compound & symmetry & functional & result \\
\hline
Zr$_{2}$CrNi$_{9}$ & #123 & r2SCAN & states at the Fermi level per eV per atom of its element (Zr 4d) 0.21; states at the Fermi level per eV per atom of its element (Cr 3d) 2.78; states at the Fermi level per eV per atom of its element (Ni 3d) 0.46 \\
Cs$_{2}$CoVS$_{4}$ & #70 & r²SCAN+rVV10 & largest spin moment within a sphere 1.93 μB \\
In2SnS & I-42d & GW (G0W0@HSE06) & calculated band gap 0.33 eV \\
PuNBr & P4/nmm & r²SCAN+rVV10 & electrons per atom (filled shells, Pu 6d) 1.6; band centre from the valence band top (filled shells, Pu 6d) -3.81 eV; electrons per atom (filled shells, Pu 5f) 5.0; band centre from the valence band top (filled shells, Pu 5f) -1.59 eV; electrons per atom (filled shells, N 2p) 3.7; band centre from the valence band top (filled shells, N 2p) -3.08 eV \\
MnFeZn4 & P4/mmm & r2SCAN & magnetisation 0.92 T; spin polarisation at Fermi level -51 % \\
ordered InTe$_{0.5}$S$_{2.5}$ & #1 & r²SCAN+rVV10 & elastic constant (C44) 11.9 GPa; elastic constant (C55) 7.6 GPa; elastic constant (C66) 17.6 GPa; elastic constant (C14) 0.2 GPa; elastic constant (C15) -2.5 GPa; elastic constant (C16) -4.5 GPa \\
KV$_{2}$AsO$_{8}$ & #12 & r2SCAN & electrons per atom (filled shells, K 3p) 6.0; band centre from the valence band top (filled shells, K 3p) -10.73 eV; electrons per atom (filled shells, V 3d) 3.0; band centre from the valence band top (filled shells, V 3d) -3.06 eV; electrons per atom (filled shells, As 4s) 0.6; band centre from the valence band top (filled shells, As 4s) -9.38 eV \\
ZrAg$_{4}$ & #87 & r2SCAN & field gradient Vzz (Zr) -4.71 ×10²¹ V/m²; field gradient's asymmetry (Zr) 0.00; quadrupole coupling size (Zr) 20.1 MHz; highest NQR line (Zr) 6.02 MHz; field gradient Vzz (Ag) -3.39 ×10²¹ V/m²; field gradient's asymmetry (Ag) 0.03 \\